The initial uptake of Ge2H6 with no inhibitor on bare Ge(100), with buckled dimers (p(2×2)) versus amorphous SiO2 with 4.1 OH per nm² (precursor at 10 Pa) was studied in transition-state theory on rev-vdW-DF2//r²SCAN+rVV10 (no better than guessing on published processes) (remark: this method missed its lab check on sticking probabilities; first steps on ideal surfaces, not a film's selectivity; one patch of a glass that a learned potential made; the limits are for a further step that takes 1 s or no time; the slab has a lower form; this approach missed its lab check on selectivity; uptake on bare Ge may be too low), where its lower limit of log₁₀[r_uptake(bare Ge)/r_uptake(SiO₂)] at 400 °C equals 6.9, its lower limit of log₁₀[r_uptake(bare Ge)/r_uptake(SiO₂)] at 500 °C equals 4.5, its lower limit of log₁₀[r_uptake(bare Ge)/r_uptake(SiO₂)] at 600 °C equals 2.7, its upper limit of the log10 uptake rate ratio, bare Ge vs. SiO₂, at 400 °C equals 10.3, its upper limit of the log10 uptake rate ratio, bare Ge vs. SiO₂, at 500 °C equals 9.3 and its upper limit of the log10 uptake rate ratio, bare Ge vs. SiO₂, at 600 °C equals 8.5.